Simulation summary

ωB97M-V/SMD//B3LYP-D4 run on first intermediate along the pathway for F⁻-induced breaking of the Zr-O bond of Zr(OH)F2-OZr(OH)3 in water, with Zr(OH)F2-OZr(OH)3 as a ZrO2 cluster model, 3 further explicit waters, etchant at 1 mol/L, a path on which the metal first binds the new group; at this point: with the bond whole and a new group other than water on the metal finished: Zr(central)–O(leaving) Wiberg index = 0.82, IAO net charge q(Zr) of the central atom = 1.78 e, IAO charge q(O) of the leaving atom = -0.85 e
ωB97M-V/SMD//B3LYP-D4 run on second transition state in the aqueous cleavage of the Zr-O bond of Zr(OH)F2-OZr(OH)3 (a cluster model of ZrO2) by H2O2 (keeping its O-O bond), 3 further explicit waters, etchant at 1 mol/L, a path on which the metal first binds the new group; at this point: H transfer finished: Zr(central)–O(leaving) Wiberg index = 0.97, IAO net charge q(Zr) of the central atom = 1.79 e, IAO charge q(O) of the leaving atom = -0.80 e
ωB97M-V/SMD//B3LYP-D4 run on third transition state in the aqueous cleavage of the Zr-O bond of Zr(OH)3-OZr(OH)3 (a cluster model of ZrO2) by acetic acid, 3 further explicit waters, etchant at 1 mol/L, a path on which the metal first binds the new group; at this point: Zr-O breaks finished: Zr(central)–O(leaving) Wiberg index = 0.08, IAO net charge q(Zr) of the central atom = 1.78 e, IAO charge q(O) of the leaving atom = -0.71 e